DFT results

[r²SCAN] Cu at the Σ5 (001) twist GB in bcc Mo, one segregated atom for every 0.99 nm² of boundary (remark: not checked against measurements): free-surface segregation energy from a substitutional site in bulk Mo (negative if bound) (solute left where the cleavage finds it) = -1.33 eV
[r²SCAN] Ta at the Mo/TiN coincidence phase boundary, (110) plane of Mo against the Ti-terminated (111) plane of TiN, areal solute density 1/0.98 nm⁻², commensurate 14:13 surface cells, θ = 0.8°, ε(TiN) = 0.2%, -2.7% (remark: not checked against measurements; an idealized interface, with no sites tried inside the TiN): free-surface segregation energy from a substitutional site in bulk Mo (negative if bound) (solute on the Mo fracture surface) = -0.01 eV